Calculated properties

Crystal, Case, Theory, Remark, Net Cu growth per cycle (300 °C) [atoms/nm²]
"thermal ALD of Cu on Cu(111) from Cu(acac)2, then Al(CH3)3", "doses: 10 Pa for 2 s then 100 Pa for 10 s, with 5 s purges, acac: acetylacetonate", a mean-field microkinetic model on optB88-vdW//rev-vdW-DF2 (worse than guessing on published processes), "this model missed its lab check; the precursor already loosens a ligand as it lands; the model has no sink for the precursor's carbon, so any that stays limits growth; self-limited growth, with solid Al2O3 favoured", 2.0